Simulation summary

monoclinic Rb$_4$Hg$_2$O [#12], (0 1 0) surface, film thickness 8.5 Å
functional: hybrid DFT (HSE06)
remark: doubtful: the cells may differ in a second way, such as a distortion that only some of them made, so their differences needn't come from the stated change
EA: 1.69 eV

WRhPt [Imm2], (100) surface, 4.1 Å film
functional: DFT (r2SCAN)
E$_{surf}$: 2.75 J/m2

Cd5ZnTe6 [P31m]
functional: hybrid DFT (HSE06)
theoretical bandgap: 1.60 eV

Rh2NiAl [Fm-3m], (110) surface, 10.4 Å film
functional: hybrid DFT (HSE06)
magnetic moment: 0.51 μB per atom